Simulation summary

formula & symmetry & theory & lowest optical-branch frequency at the BZ center (negative for an imaginary mode) [cm^-1] \\
\hline
Ag1 Au1 Pd2 & Cmmm & DFT-LDA & -45.08 \\